Calculated properties

crystal & symmetry & functional & remark & highest phonon wavenumber at q = 0 (without LO–TO splitting) [cm-1] \\
\hline
Rb3MnH5 & I4/mcm, tetragonal & r²SCAN & without LO-TO splitting & 1398 \\
orthorhombic ScPoBr & Pmmn & r2SCAN+rVV10 & without LO-TO splitting & 251 \\
ScZr2 & Cmcm & r²SCAN & without LO-TO splitting & 212 \\
Sc6NiTe2 & P-62m & r²SCAN & without LO-TO splitting & 243 \\
triclinic C$_{16}$H$_{20}$CoO$_{10}$ & P-1 & r2SCAN+rVV10 & has imaginary modes; without LO-TO splitting & 3569 \\
Ta3B4 & Immm & r²SCAN & without LO-TO splitting & 773 \\
calcium ferrite-type CaAl$_{2}$O$_{4}$ & - & r²SCAN & without LO-TO splitting & 794 \\
tetragonal LaAl$_{4}$ & I4/mmm & r²SCAN & without LO-TO splitting & 369 \\
orthorhombic MgCdPu$_{2}$O$_{8}$ & Cmmm & r²SCAN & without LO-TO splitting & 699 \\
tetragonal AgGaSnSe$_{4}$ & I-4 & r2SCAN+rVV10 & without LO-TO splitting & 251 \\
Fe2(HPO3)3 & P63/m & r2SCAN+U & without LO-TO splitting & 2519 \\
tetragonal LaBiO$_{2}$Te & I4mm & r²SCAN & without LO-TO splitting & 408 \\
SrCu(TeO3)2 & C2/c & r²SCAN & without LO-TO splitting & 804 \\
orthorhombic RuTa$_{2}$O$_{7}$F & Cmmm & r²SCAN & without LO-TO splitting & 831 \\
tetragonal Tl$_{4}$HgBr$_{6}$ & P4/mnc & r2SCAN+rVV10 & without LO-TO splitting & 209 \\
M-type GdTaO$_{4}$ & - & PBEsol & without LO-TO splitting & 797 \\